Task: estimate the r2SCAN result for a Zn atom (bonded to 4 O; 3.44 Å from the defect) at an O vacancy with one H 2.3 Å away (charge -1; as H on metal; the missing O was bonded to 2 Ga and 1 Zn; the metals nearest to the vacant site are Ga at 1.6 Å, Ga at 1.8 Å, Zn at 2.5 Å, Zn at 2.9 Å and Zn at 3.3 Å) in amorphous Ga-Zn oxide (Ga:Zn = 1:5) (remark: not checked against measurements; a learned potential made the glass; metals trap two of the electrons, and in HSE06 such forms are almost never as stable as charge +1; without the cell's charged background, about 0.2 eV higher per unit of positive charge; with the core hole its sign may differ).
Answer: initial-state Zn 1s binding-energy shift (relative to its element's mean in the defect-free film) 0.14 eV and initial-state Zn 1s binding-energy shift (relative to the same atom without the defect) 0.11 eV

Q: What does PBEsol ΔSCF on r2SCAN+rVV10 geometries give for a Hf atom (bonded to 4 N, and to O of the surface) of intact adsorbed Hf(NMe2)4 on Si0.5Ge0.5(100) with all dimers as OH–Si–Ge–H, alternating in orientation along the row (adsorbate coverage of 0.82 per nm²) (remark: not checked against measurements; one random arrangement of the alloy; at best metastable, as a reacted form is lower; less sure, as electrons probably drifted into a level that the hole pulls down; less sure for a transition metal in a compound)?
A: The core-level Hf 4f7/2 binding-energy shift (relative to Hf bonded to 4 N in gaseous Hf(NMe2)4) is -0.16 eV.

Q: What does r2SCAN give for a vanadium substitutional on Al in alpha-AlF3 (space group R-3c)?
A: The local moment on the V atom (charge -1, in its PAW sphere) is 2.71 μB.

Task: estimate the PBEsol ΔSCF on r2SCAN+rVV10 geometries result for a surface P atom (bonded to 3 In, and to In of the adsorbate; 0.1 Å below the adsorbate-free surface's top heavy atom; one of 2 alike) beside the adsorbed product of the step InMe3 → InMe2* + Me* on clean InP(110) slab (adsorbate coverage of 0.68 per nm²) (remark: its lab check passed, but had no case like this; the product may have lower forms).
Answer: core-level P 2p3/2 binding energy (from the vacuum level of the adsorbate-free surface, calibrated to one measured line) 133.47 eV and core-level P 2p3/2 binding-energy shift (relative to the substrate's own line) -0.04 eV